Computed values

VASP (r²SCAN) with the Fermi model run on 30 nm of Ge with 4×10²⁰ cm⁻³ Ga on 1×10¹⁷ cm⁻³ P, after 600 s at 550 °C finished: active surface dopant concentration Ns = 37.9 10¹⁹ cm⁻³